aqueous [Pb(CH2N5)(OH)(H2O)3] complex, roughly square pyramidal, singlet, ligand bound by 1 ring N; ligand, in any protonation state: 5-aminotetrazolate | ωB97M-V/SMD//B3LYP-D4 with no outer waters | Wiberg bond order from Pb to the ligand's ring N 0.32 | Wiberg bond order from Pb to hydroxide 0.58 | lowest Wiberg bond order from Pb to water 0.13 | highest Wiberg bond order from Pb to water 0.20